DFT results

transition-state theory on r2SCAN+rVV10 run on a-HfO2 with a surface OH coverage of 6.7 per nm², reaction [CH3S]* + HfCl4 → Cl* + [CH3S]HfCl3 at a full inhibitor layer of methanethiol (bound by MeSH + OH* → CH3S* + H2O; 3.3 per nm²), at a gas pressure of 10 Pa, in a 1.19 nm² simulation cell (remark: not checked against measurements; from a constrained structure, not a true saddle; in the adsorbed product the ligand only bridges to the surface; one patch of a glass that a learned potential made; the constraint may raise the top; the products lie above the transition state; with estimated vibrations) finished: log10(net TOF / s⁻¹) at 150 °C, without competing reactions = 0.2, log10(net TOF / s⁻¹) at 250 °C, without competing reactions = 2.7, log10(net TOF / s⁻¹) at 350 °C, without competing reactions = 2.8
rev-vdW-DF2//r2SCAN+rVV10 run on clean (100) surface of TiN, reaction [C7H6O]* + Ru(tmm)(CO)3 → [C7H6O]Ru(tmm)(CO)2* + CO (Ru(tmm)(CO)3 = tricarbonyl(trimethylenemethane)ruthenium) at a full inhibitor layer of benzaldehyde (bound by benzaldehyde → benzaldehyde*; 2.2 per nm²), 1.78 nm² supercell (remark: not checked against measurements; a higher saddle may lie on the way; an unconfirmed saddle; other bonds change too) finished: saddle-point energy relative to the isolated reactants = 1.27 eV
transition-state theory on HSE06-D3(BJ)//r2SCAN+rVV10 run on a-SiO2 with a surface OH coverage of 4.1 per nm², Si(NCO)4 adsorbed on a full inhibitor layer of (dimethylamino)trimethylsilane (bound by SiMe3(NMe2) + H* → SiC3H9* + C2H7N; 2.8 per nm²), at a gas pressure of 10 Pa, in a 1.45 nm² simulation cell (remark: not checked against measurements; one patch of a glass that a learned potential made; the slab has a lower form; with estimated vibrations) finished: log10 of the equilibrium fractional coverage by the intact molecule at 250 °C, ignoring reactions = -7.2
r2SCAN+rVV10 run on clean ruthenium (0001) surface, tetrakis(dimethylamido)hafnium adsorbed on a full inhibitor layer of butyltrihydroxysilane (bound by Si(nBu)(OH)3 → SiC4H11O3* + ½ H2; 5.1 per nm²), less one molecule per cell,, 1.57 nm² supercell (remark: the reference layer relaxed to a lower form) finished: interatomic distance of the closest molecule–inhibitor hydrogen–hydrogen pair = 2.27 Å, z(Hf, precursor) − z(top heavy atom, undisturbed layer) = 2.7 Å, adsorbate net charge from Bader analysis = 0.02 e